Simulation summary

Si on Hf's site next to a vacancy of O in monoclinic HfO2 [P21/c] (charge +1, spin 1/2, on the O site with 3 Hf at a mean 2.08 Å, about C1 symmetry, nucleus: Hf with 7 O at 2.02 to 2.36 Å, 3.46 Å from the atom with the most spin) was studied in HSE (remark: hardly checked against measurements for such a metal; this charge is never the stable one; the orbital term is left out, and may be large; the isotropic part lacks core polarization), where its smallest-magnitude principal value of the ¹⁷⁷Hf hyperfine tensor equals 10.7 MHz, its ¹⁷⁷Hf principal hyperfine coupling constant (middle by magnitude) equals 11.1 MHz and its principal component of A(¹⁷⁷Hf) with the largest absolute value equals 11.8 MHz.